Simulation summary

With r²SCAN + spin-orbit coupling, we obtain for NaAlSe2 in I4/mcm an electronic band gap at the r2SCAN+SOC level of 2.98 eV.
Calculations on LaAcPa2O8 in I-4m2 with r²SCAN + spin-orbit coupling yield an electronic band gap at the r2SCAN+SOC level of 2.93 eV.
Calculations on ordered Rb0.5K0.5N3 in I422 with r²SCAN + spin-orbit coupling yield an electronic band gap at the r2SCAN+SOC level of 4.69 eV.
With r²SCAN + spin-orbit coupling, we obtain for Hg2PBr in Pmma an electronic band gap at the r2SCAN+SOC level of 1.43 eV.